Simulation summary

CrSnSbO6 [P42nm, #102] was studied in r²SCAN+U, where its electron mass (in the ab plane) equals 0.36 m_e and its electron mass (along c) equals 0.34 m_e.
Fe5O7 [Cm, #8] was studied in r²SCAN+U, where its electron mass (along b) equals 0.92 m_e and its electron mass (along a) equals 18 m_e.
Within DFT-r2SCAN, Sn2(PO4)Cl [Ama2] is found to have an electron mass (along b) of 0.50 m_e, an electron mass (along a) of 0.70 m_e and an electron mass (along c) of 0.70 m_e.
Within r²SCAN+rVV10, Tl3Ac2BiS6 [C2/m, #12] is found to have an electron mass (at 2° from [10−1]) of 0.15 m_e, an electron mass (at 4° from [101]) of 0.46 m_e and an electron mass (along b) of 0.62 m_e.
Sr2Pb2DyCu3O8 [P4/mmm, #123] was studied in DFT-r2SCAN, where its electron mass (in the ab plane) equals 0.69 m_e and its electron mass (along c) equals 3.2 m_e.
HfSe2 [R-3m] was studied in r²SCAN+rVV10, where its electron mass (in the ab plane) equals 0.34 m_e and its electron mass (along c) equals 0.85 m_e.
Within r²SCAN+rVV10, K2BiScTe4 [P2/m, #10] is found to have an electron mass (along b) of 0.36 m_e, an electron mass (along [101]) of 1.5 m_e and an electron mass (at 7° from [10−1]) of 24 m_e.
RbCuBeSe2 [Cmme, #67] was studied in DFT-r2SCAN, where its electron mass (along a) equals 0.49 m_e, its electron mass (along c) equals 0.49 m_e and its electron mass (along b) equals 0.59 m_e.
Within r²SCAN+U, Sr2InMoO6 [P21/c, #14] is found to have an electron mass (at 3° from a) of 2.8 m_e, an electron mass (along b) of 2.8 m_e and an electron mass (at 3° from the normal to the ab plane) of 7.7 m_e.
Within r²SCAN+rVV10, Sr2CaSnTe4 [P2/m, #10] is found to have an electron mass (along b) of 0.34 m_e, an electron mass (at 3° from [101]) of 0.35 m_e and an electron mass (at 3° from [10−1]) of 0.57 m_e.
Within DFT-r2SCAN, KLiPbO3 [P21/m] is found to have an electron mass (along b) of 0.42 m_e, an electron mass (at 9° from [101]) of 0.43 m_e and an electron mass (at 9° from [10−1]) of 0.69 m_e.
FrEuSb [P4/nmm, #129] was studied in r²SCAN+rVV10, where its electron mass (in the ab plane) equals 1.2 m_e and its electron mass (along c) equals 0.98 m_e.
Within r²SCAN+rVV10, Na2C6O6S2Cl4·2H2O [P21/c, #14] is found to have an electron mass (along b) of 2.6 m_e and an electron mass (along c) of 16 m_e.
scheelite-type KIO4 was studied in DFT-r2SCAN, where its electron mass (in the ab plane) equals 0.79 m_e and its electron mass (along c) equals 0.74 m_e.
Within DFT-r2SCAN, Na3Ag3W2O6F6 [R-3] is found to have an electron mass (in the ab plane) of 1.7 m_e and an electron mass (along c) of 15 m_e.
NaMnMoF6 [P-31c, #163] was studied in r²SCAN+U, where its electron mass (in the ab plane) equals 0.57 m_e and its electron mass (along c) equals 0.62 m_e.
Cs4CuAgP2 [C2/m, #12] was studied in r²SCAN+rVV10, where its electron mass (at 6° from the normal to the bc plane) equals 0.31 m_e, its electron mass (at 6° from c) equals 0.42 m_e and its electron mass (along b) equals 0.52 m_e.
Within r²SCAN+U, Sr2Pb2CuFeO6 [Pnc2] is found to have an electron mass (along c) of 0.91 m_e, an electron mass (along b) of 0.93 m_e and an electron mass (along a) of 24 m_e.
Within r²SCAN+rVV10, RbEuCl3 [R3c, #161] is found to have an electron mass (in the ab plane) of 0.45 m_e and an electron mass (along c) of 0.49 m_e.
Within DFT-r2SCAN, K3Eu(PO4)2 [P21/m, #11] is found to have an electron mass (along b) of 11 m_e and an electron mass (along c) of 13 m_e.
Ag3SbCl8 [C222, #21] was studied in r²SCAN+rVV10, where its electron mass (along a) equals 1.5 m_e, its electron mass (along c) equals 3.3 m_e and its electron mass (along b) equals 3.8 m_e.
calcite-type GaBO3 [R-3c] was studied in DFT-r2SCAN, where its electron mass (in the ab plane) equals 0.45 m_e and its electron mass (along c) equals 1.5 m_e.
K2Ag2ZrS4 [C222, #21] was studied in r²SCAN+rVV10, where its electron mass (along a) equals 0.43 m_e, its electron mass (along b) equals 0.43 m_e and its electron mass (along c) equals 0.53 m_e.
Within DFT-r2SCAN, CaZnP2O7 [P21/c, #14] is found to have an electron mass (along b) of 0.52 m_e, an electron mass (normal to the bc plane) of 0.53 m_e and an electron mass (along c) of 0.55 m_e.